DFT results

Q: What does HSE12s give for Al substituting for Ge in ScAgGe (space group P-6m2) (1 in 12)?
A: The electronic DOS in a window of about ±0.4 eV centered on the Fermi energy is 0.207 states/eV per atom.

Q: What does r2SCAN+rVV10 give for monoclinic CrSb₃Se₄S₄ (space group C2/m, #12)?
A: The average nearest-neighbor distance around S (CN = 3) is 2.540 Å and the average nearest-neighbor distance around Se (CN = 3) is 2.692 Å.

Task: estimate the HSE06 result for the neutral helium interstitial in trigonal CoNi₂Ga₆ (space group P3̄m1, #164) (36-atom cell) (remark: doubtful: the cell's symmetry or starting geometry may have kept it from a lower structure).
Answer: electronic DOS in a window of about ±0.4 eV centered on the Fermi energy 0.332 states/eV per atom

Q: What does PBEsol give for Te substituting for S in Cd2Hg2SSe3 (space group Pm) (1 in 4)?
A: The ΔE_sub is 0.43 eV.

Task: estimate the r2SCAN result for a lanthanum dopant on a calcium site in rhombohedral CaTaAs₂ (space group R3̄m, #166) (1 in 7) (remark: doubtful).
Answer: unit-cell parameter c 20.35 Å

Task: estimate the TM result for an arsenic dopant on a sulfur site (next to 1 Re and 2 W) in a sheet of TaWReS₆ (1 in 30).
Answer: vacuum work function 5.63 eV

Task: estimate the r2SCAN+SOC result for a zinc dopant on a magnesium site in orthorhombic MgYRh (space group Pnma, #62) (1 in 8) (remark: doubtful: it includes the strain energy of another functional's geometry).
Answer: ΔE_sub -0.23 eV

Task: estimate the r2SCAN result for an antimony dopant on a calcium site (site 2 of 2) in monoclinic Ca₂ZrSnN₄ (space group P2/m, #10) (1 in 8).
Answer: lattice parameter a 5.782 Å, b lattice parameter 3.298 Å, unit-cell parameter c 5.976 Å, average of the 6 shortest interatomic distances from the doping site 2.523 Å and per-atom volume change ΔV/V0 1.422 %

Task: estimate the r2SCAN result for a barium dopant on a calcium site in monoclinic ordered Sr₀.₅Ca₀.₅N₂ (space group C2, #5) (25% Ba).
Answer: electronic DOS in a window of about ±0.4 eV centered on the Fermi energy 0.463 states/eV per atom

Task: estimate the HSE06 result for the neutral oxygen interstitial in hexagonal IrCo₆Ni (space group P6̄m2, #187) (24-atom cell, from the pure elements) (remark: doubtful: it includes the strain energy of another functional's geometry).
Answer: ΔEf -0.08 eV

Q: What does PBEsol give for a lead dopant on an indium site in rhombohedral ScCd₃InO₆ (space group R3m, #160) (1 in 4) (remark: doubtful: the moment doesn't fit the electron count, so bands are partly filled on this k-mesh)?
A: The net spin magnetic moment per cell is 0.556 μB and the highest spin magnetic moment among all atomic sites is 0.072 μB.

Task: estimate the TPSS result for the neutral silicon vacancy (site 2 of 2) in hexagonal SnSi₂Ge₃ (space group P6₃mc, #186) (36-atom cell).
Answer: theoretical E_gap (HOMO-LUMO) 0.000 eV

Task: estimate the r2SCAN+rVV10 result for the neutral nickel vacancy (site 1 of 4) in rhombohedral Ca₃LaNi₈ (space group R3m, #160) (36-atom cell).
Answer: electronic DOS in a window of about ±0.4 eV centered on the Fermi energy 0.741 states/eV per atom

Task: estimate the PBEsol+DMFT result for a lead dopant on a nickel site in wolframite-type NiMoO₄ (1 in 4) (remark: not the ground state).
Answer: largest paramagnetic-state d-shell local moment at long times 1.853 μB and maximum instantaneous local moment of a d shell 1.900 μB

Task: estimate the MACE-MPA-0+D3(BJ) (machine-learned potential) result for rhombohedral Sn₃S₄Se₂ (space group R3, #146) (remark: without LO-TO splitting).
Answer: highest Γ-point phonon frequency 308 1/cm

Q: What does HSE06 give for Ba2Ag (space group P31m)?
A: The electronic DOS in a window of about ±0.4 eV centered on the Fermi energy is 0.932 states/eV per atom.

Q: What does HSE06 give for orthorhombic HgP₂ (100) (space group Pna2₁, #33) (14.7 Å film)?
A: The theoretical direct band gap is 2.124 eV.

Q: What does PBEsol give for trigonal UCu₂P₂ (space group P3̄m1, #164) (remark: doubtful)?
A: The electronic DOS in a window of about ±0.2 eV centered on the Fermi energy is 0.861 states/eV per atom.

Q: What does HSE06 give for tetragonal Fr₂VOF₅ (space group I4mm, #107)?
A: The ΔHf is -2.90 eV per atom.

Task: estimate the rVV10 result for a neutral O vacancy (site 2 of 2) in CuP2O4H4 (space group P21/c) (44-atom cell, from the pure elements).
Answer: ΔEf 3.40 eV

Q: What does LDA give for tetragonal MnReIr₈ (space group P4/m, #83) (remark: doubtful: it includes the strain energy of another functional's geometry)?
A: The ΔHf is -0.04 eV per atom.

Q: What does r2SCAN+D3(BJ) give for tetragonal Mg₇InSn₂ (100) (space group I4/mmm, #139) (4.8 Å film)?
A: The surface energy σ is 0.77 J/m².

Q: What does TM give for monoclinic ScInAlN₃ (010) (space group C2/c, #15) (4.7 Å film)?
A: The vacuum work function is 4.91 eV.

Task: estimate the r2SCAN result for Bi substituting for Sn (5-fold site) in SrRh2Sn2 (space group Cmme) (1 in 12).
Answer: electronic DOS in a window of about ±0.4 eV centered on the Fermi energy 0.575 states/eV per atom